formula & symmetry & theory & average nearest-neighbor distance at the 7-coordinate Co site [Å] \\
\hline
AlCoLa & C2/m & r2SCAN meta-GGA & 2.570 \\